DFT results

B₆Sc₂Ta (P6/mmm, No. 191) by r2SCAN+rVV10 -> bulk modulus 240 GPa
BeMgP₄Si₂ (I-4, No. 82), Bi-on-Si substitution by r2SCAN, against HSE06's band edges -> defect's donor level, below the conduction-band bottom 0.84 eV, defect's acceptor level, above the valence-band top 1.73 eV, defect's deepest level, from the nearer band edge 0.84 eV, peak of the defect's emission 0.98 eV, defect's classical barrier to capture 1.53 eV
Ti5Ga4 (P63/mcm), (10-10) surface by DFT-r2SCAN -> adsorption energy of H by r2SCAN -1.25 eV, adsorption energy of N by r2SCAN -3.21 eV, adsorption energy of H less that of N by r2SCAN 1.97 eV
Al₂GeMgN₄ (Pmn2₁, No. 31) by DFT-HSE06 -> calculated band gap 4.87 eV
Pt₃Si₂ (Cmcm, No. 63), Be interstitial by DFT-r2SCAN -> binding energy of one added Be atom 0.11 eV, volume that one added Be atom takes up 6.1 Å³, change of the cell's net moment with one Be atom added 0.00 μB
Lu₄S₃Si (I4/mmm, No. 139), face: (0 0 1) by DFT-PBEsol (remark: 100% if the elements aren't told apart) -> share of the equilibrium shape on its main form of face 68 %
Ge₂Rh₂Sr (I4/mmm, No. 139) by DFT-r2SCAN -> net magnetic moment 0.00 μB/atom
Co₂Er₂Sn (Immm, No. 71) by DFT-r2SCAN -> density 9.79 g/cm³, energy above competing phases 103 meV/atom, states at Fermi level 0.64 per eV per atom
Cr₂O₆U (P-31m, No. 162) by DFT-HSE06 -> calculated least direct gap 2.75 eV
BiCa₂O₆Sc (P2₁/c, No. 14) by DFT-r2SCAN -> shear modulus 80 GPa, Young's modulus 204 GPa
Ti4GaN2 (Cmcm) by the RPA on the rivals' mixture (on r2SCAN's orbitals) -> energy above the rivals' mixture by the RPA 36 meV per atom
Cu2CdSiSe3S (Pmn21) by DFT-r2SCAN -> density 5.18 g/cm³, energy above competing phases 5 meV/atom, cohesive energy 3.52 eV/atom
BaLi₂S₄Si (I-42m, No. 121) by the study of doping limits (r2SCAN, against HSE06's band edges) -> n-type doping limit below the conduction-band bottom 0.98 eV, p-type doping limit above the valence-band top 0.07 eV, lower doping limit 0.07 eV
Mg₅Sr (Pmma, No. 51) by DFT-r2SCAN -> net magnetic moment 0.00 μB/atom
Ag₃F₇In (C2/c, No. 15) by r2SCAN+rVV10 -> largest atomic moment 0.48 μB, magnetisation 0.00 T, lead of parallel spins over the best other order -19 meV per magnetic atom
Nd8Cr7IrO24 (P-1) by r2SCAN+U -> density 7.45 g/cm³, energy above competing phases 14 meV/atom
NbSi (Cmcm), (111) surface by DFT-r2SCAN -> adsorption energy of H by r2SCAN 0.004 eV
Zn7PdIn16O32 (P-43m) by r2SCANh (remark: the magnetic order is undecided) -> largest atomic moment 1.27 μB, magnetisation 0.03 T
tr6-CaSi₂, (01-12) surface by r2SCAN+rVV10 -> surface energy 1.15 J/m2
Cu2BeSnTe4 (I-4) by DFT-HSE06 -> calculated least direct gap 0.99 eV, calculated band gap with spin-orbit coupling 0.53 eV
Ba₈F₃₂Ni₇Sn (P1, No. 1) by r2SCANh -> band gap by r2SCANh 4.28 eV
MnFeCo2 (Fm-3m), (110) surface by DFT-r2SCAN -> surface energy 2.58 J/m2
Al₂B₂CoMn₂ (Cmmm, No. 65) by DFT-r2SCAN -> largest atomic moment 2.33 μB, magnetisation 0.00 T, size of the spin polarisation at Fermi level 0.00 %, lead of parallel spins over the best other order -56 meV per magnetic atom
YZr4N4 (C2/m), (31-2) surface by DFT-r2SCAN -> surface energy 1.49 J/m2
chalcopyrite AlCuTe₂ by DFT-r2SCAN -> volume 27.4 Å³/atom
triclinic NbO₃Rb by DFT-HSE06 -> calculated least direct gap 5.07 eV, calculated band gap with spin-orbit coupling 5.07 eV
CsCdAuS2 (Cmme) by evGW0 from r2SCAN -> least direct gap by evGW0 4.20 eV
PbBi2TeSe3 (P21/m) by r2SCAN+rVV10 -> elongation of the equilibrium shape 1.33, flatness of the equilibrium shape 1.022, share of the equilibrium shape on its main form of face 33 %, mean surface energy of the equilibrium shape 0.31 J/m², formation energy of a 5 nm particle -0.301 eV per atom, sphericity of the equilibrium shape 0.89
CrHf₁₅O₃₂ (Cm, No. 8), (001) surface by DFT-r2SCAN (remark: may be polar) -> surface energy 1.29 J/m2
Al₁₄O₃₃Sr₁₂ (I-4, No. 82), S interstitial by the study of a defect (r2SCAN, against HSE06's band edges) -> defect's formation energy in mid-gap, under the growth that favours it 0.65 eV, interstitial's formation energy in mid-gap, from its element -0.71 eV
As₄HgMgSi₂ (I-4, No. 82) by r2SCAN+rVV10 -> formation energy -0.23 eV/atom
STi₂ (Pnnm, No. 58) by DFT-r2SCAN -> formation energy -1.21 eV/atom